Calculated properties

According to r2SCAN, a neutral H interstitial in TiW2B6 [R-3m] (36-atom cell) has a largest host-atom relaxation distance of 0.074 Å.
According to PBEsol, the neutral tungsten vacancy (V_W) in WTiO4 [Pnc2] (24 atoms/cell) (remark: doubtful) has a DOS near EF (about ±0.4 eV) of 0.302 states/eV per atom.
At the PET-OMat-S (machine-learned potential) level, quaternary Heusler VFeCoSi shows a V/N of 11.3 Å^3/atom.
According to PET-OMAD-S (machine-learned potential), ordered InP0.5As0.5 [Cm] has a V/N of 26.8 Å^3/atom.